According to GGA-PBE, a (0001) film of Co (about 14 Å thick, with Ag for the outermost Co) has a work function of 4.74 eV.
At the GGA-PBE level, the neutral point defect V_Ir in orthorhombic SrIrO3 in Cmcm, No. 63 (cell size N_atoms = 30) shows a mean outward shift of the defect site's first shell of neighbours of 0.241 Å and a largest shift of a host atom of 0.499 Å.
According to Stillinger-Weber (force field), the (010) surface of CdZn2Se3 in Imm2 (18.7 Å film) has a surface energy of 0.91 J/m2.
According to GGA-PBE, hexagonal Ba6N2BiSb in P-6m2, No. 187 has a bulk modulus of 26 GPa.
At the HSE level, the point defect Ti_Bi in a sheet of BiSbSe3 (substitution level 1/4) (remark: doubtful: the run may have ended in a false, metastable or unconverged electronic or spin state) shows an electron affinity of 4.59 eV.
According to GGA-PBEsol, tetragonal PtNiAl2 in P4/mmm, No. 123 has a density of states within about 0.2 eV of the Fermi level of 0.381 states/eV per atom and a mean Fermi velocity of 7.584 10⁵ m/s.
According to MACE-MPA-0 (machine-learned potential), rhombohedral RuCoAl2 in R-3m, No. 166 has a shear modulus (Hill average) of 115.3 GPa, a Young's modulus (Hill average) of 289.0 GPa, an elastic constant C11 of 359.1 GPa, an elastic constant C12 of 120.2 GPa, an elastic constant C13 of 108.0 GPa and an elastic constant C33 of 362.9 GPa.
At the r2SCAN+rVV10 level, rhombohedral GeSb2STe3 in R3m, No. 160 shows an energy of formation of -0.15 eV/atom.
According to GGA-PBE, BeAl2O4 in P21/m has an energy of formation of -2.88 eV/atom. As measured, BeAl2O4 (chrysoberyl, Pnma) has a formation enthalpy of -2300.8 kJ/mol (298.15 K).
According to GGA-PBE, tetragonal TaW6 in I4/mmm, No. 139 has a lattice constant a of 3.197 Å, a lattice constant c of 22.43 Å, a density of 18.59 g/cm³, a mean distance to the nearest neighbour of 2.755 Å and a mean distance from Ta to its 8 nearest neighbours of 2.804 Å.
At the GGA-PBEsol level, a (001)-oriented surface of rutile tungsten dioxide in P42/mnm, No. 136 (5.3 Å thick film) shows a mean distance to the nearest neighbour of 1.907 Å, a distance between the film's outermost nuclei of 3.897 Å and a shortest distance between two atoms of 1.890 Å.
According to rev-vdW-DF2, an ultrathin sheet of rhombohedral SnSb2Te4 in R-3m, No. 166 (number of layers: 2) has a cleavage energy of 0.34 J/m2.
According to GGA-PBE, monoclinic CdSnO3 (cadmium metastannate) in C2/m, No. 12 has a volume of 14.6 Å³/atom.
At the LDA level, a (010)-oriented surface of orthorhombic Mg5ZnO6 in Cmmm, No. 65 (19.0 Å thick film) shows a calculated smallest direct gap of 3.536 eV.
At the PBE+D3(BJ) level, HfPtSSe3 in Pm shows a volume of 21.4 Å³/atom.
According to AM05, a (110)-oriented surface of tetragonal NiAgCu2Al2 in P4mm, No. 99 (8.6 Å thick film) has a work function of 4.55 eV.